Simulation summary

r2SCAN gives CoO8Sr4Ta (space group Cmmm, No. 65) a bulk modulus B of 142 GPa.

r2SCAN gives Zr3VFe8 (space group R3m) a bulk modulus B of 140 GPa.

r2SCAN gives Sc2SiZn3 (space group Pmc21, No. 26) a bulk modulus B of 94 GPa.

r2SCAN+rVV10 gives CuInSe4Si (space group I-4, No. 82) a bulk modulus B of 45 GPa.

r2SCAN predicts that ordered Ga0.75Al0.25N (space group Cm, No. 8) has a bulk modulus B of 201 GPa.

r2SCAN predicts that Ra3Ir2O9 (space group R-3c) has a bulk modulus B of 72 GPa.

r2SCAN+rVV10 predicts that SnTe5 (space group P2/m, No. 10) has a bulk modulus B of 39 GPa.

r2SCAN predicts that B3Ru2 (space group P63/mmc, No. 194) has a bulk modulus B of 316 GPa.

r2SCAN predicts that AlFe2Tb (space group P-3m1, No. 164) has a bulk modulus B of 93 GPa.

r2SCAN+rVV10 gives GaN4PZn2 (space group I-4, No. 82) a bulk modulus B of 204 GPa.

r2SCAN+rVV10 predicts that F7Mg2Na3 (space group I4/mmm, No. 139) has a bulk modulus B of 70 GPa.

r2SCAN predicts that CN2Ti8 (space group C2/m, No. 12) has a bulk modulus B of 167 GPa.

r2SCAN gives AgIn2SbTe2 (space group I-4m2) a bulk modulus B of 42 GPa.

r2SCAN gives BeGe2N4Zn (space group Pc, No. 7) a bulk modulus B of 195 GPa.

r2SCAN predicts that GaOY3 (space group Cmcm, No. 63) has a bulk modulus B of 86 GPa.

r2SCAN+rVV10 gives Au3F8 (space group P21/c, No. 14) a bulk modulus B of 33 GPa.

r2SCAN predicts that Cu13Ge2 (space group P-1, No. 2) has a bulk modulus B of 150 GPa.

r2SCAN predicts that Co (space group Fm-3m) has a bulk modulus B of 213 GPa. As measured, it has a bulk modulus of 187 GPa (fcc).

r2SCAN predicts that LiSc8In23 (space group P4/mmm) has a bulk modulus B of 65 GPa.

r2SCAN gives Al5U (space group Cmmm, No. 65) a bulk modulus B of 84 GPa.

r2SCAN+rVV10 gives CdP2Si (space group I-42d, No. 122) a bulk modulus B of 86 GPa. As measured, CdP2Si (I-42d) has a bulk modulus of 97 GPa (chalcopyrite).

r2SCAN+rVV10 gives Ag2GaAlSe4 (space group I-4) a bulk modulus B of 60 GPa.

r2SCAN+rVV10 predicts that IrO6Sr3 (space group P21/c, No. 14) has a bulk modulus B of 119 GPa.

r2SCAN gives Al2SeTe2 (space group Imm2, No. 44) a bulk modulus B of 26 GPa.

r2SCAN gives ThNiBN (space group P4/nmm) a bulk modulus B of 203 GPa.

r2SCAN+rVV10 gives Au5Ba (space group P6/mmm, No. 191) a bulk modulus B of 101 GPa.

r2SCAN predicts that Si4Sm2W3 (space group P21/c, No. 14) has a bulk modulus B of 170 GPa.

r2SCAN gives HfGeTe (space group P4/nmm) a bulk modulus B of 40 GPa.

r2SCAN+rVV10 gives BaGe2Pd (space group Pmmn, No. 59) a bulk modulus B of 62 GPa.

r2SCAN predicts that K2HgO2 (space group I4/mmm) has a bulk modulus B of 34 GPa.

r2SCAN gives CrMg2S8Sc3 (space group R-3m, No. 166) a bulk modulus B of 77 GPa.

r2SCAN gives LaIrAs (space group I41md) a bulk modulus B of 125 GPa.